Computed values

orthorhombic WFeB(013) [Pnma] was studied in DFT-r2SCAN, where its work function equals 4.71 eV.